Calculated properties

r2SCAN gives 4H-SiC covered by a-Zn0.9Al0.1O1.05 (remark: a learned potential made the glass) an insulator density of 5.150 g/cm³ and an insulator's optical permittivity of 3.885.